At the DFT (r2SCAN) level, TiMnTe4 in P-3m1 (at 1 GPa) shows a magnetic moment of 0.51 μB per atom.

At the hybrid DFT (HSE06) level, Ni2Ta4S7O5 in Amm2 shows a magnetic moment of 0.11 μB per atom.